First-principles data

Crystal & Symmetry & Case & Theory & Remark & Result \\
\hline
Zr3Pd2In & P4/mmm & - & HSE06 & doubtful: it relaxed to a cell whose proportions differ from the given one's by over 8% & mean density of states in a window of roughly ±0.4 eV centred on EF 0.672 states/eV per atom \\
KV3Sb5 (potassium vanadium antimonide) & P6/mmm & - & OFR2 & - & mean density of states in a window of roughly ±0.4 eV centred on EF 0.585 states/eV per atom \\
ZrPd3 & I4/mmm & neutral Pd-site vacancy (V(Pd)) (site 2 of 2), 32-atom simulation cell & PBEsol & - & mean density of states in a window of roughly ±0.4 eV centred on EF 0.486 states/eV per atom \\
Mg2Ga3AlO8 & C2/m & neutral Mg-site vacancy (V(Mg)), supercell size: 28 atoms, reference: pure elements & HSE06 & doubtful: it includes the strain energy of another functional's geometry & formation energy E_f 9.77 eV \\
InGaAl2O6 (0 0 1) & C2/c & 10.4-Å-thick slab & WC & - & IP 6.95 eV \\
Sn3SiS4Te4 & P1 & - & LDA & doubtful: it includes the strain energy of another functional's geometry & formation energy from the elements -0.22 eV atom⁻¹ \\
Ag3MnF7 (0 1 0) & Cm & 10.6-Å-thick slab & HSE06 & doubtful: this k-mesh is coarse for a metal & E_vac − E_CBM 4.67 eV \\
Ca2CuN2 & I4/mmm & neutral interstitial Ca (Ca(i)), 25-atom simulation cell & HSE06 & doubtful: the average over energy may be far from the value at the Fermi level itself, and can even change the other way & mean density of states in a window of roughly ±0.4 eV centred on EF 0.384 states/eV per atom \\
Hf2CN4 & P-3m1 & (10-11) surface, 14.2 Å film & vdW-DF-C09 & - & specific surface energy 1.25 J/m2 \\
Sr2Ag & C2/m & - & PET-OMat-S (machine-learned potential) & - & formation energy from the elements -0.22 eV atom⁻¹ \\
Ga2S3 (digallium trisulfide) & Cm & Zn dopant on a Ga site (Zn(Ga)) (site 4 of 4), substituted fraction x = 1/12 & r2SCAN+D3(BJ) & doubtful & net spin magnetization integrated over the cell 0.333 μB; largest on-site spin moment 0.054 μB \\
MgAg2SiSe4 & I-42m & B substituting for Si, 1 in 4 & HSE06 & - & calculated width of the largest electronic gap close to EF 1.619 eV; calculated ε(lowest unoccupied) − ε(highest occupied) 0.000 eV \\
InGa2Al3Sb6 & Pm & - & HSE06 & - & calculated width of the largest electronic gap close to EF 1.250 eV; calculated ε(lowest unoccupied) − ε(highest occupied) 1.250 eV \\
Te3SeO8 & Pm & - & rev-vdW-DF2 & - & calculated band gap 3.10 eV \\
VTeI & P2_1/m & two-dimensional (2D) nanosheet, thickness 1 layer & HSE06+D3 & - & calculated band gap 1.07 eV \\
TaW4Mo4 & - & thin film exposing the (100) face, slab thickness of about 10 Å, surface indexed in the ordered cell & HSE06 & - & calculated band gap 0.00 eV \\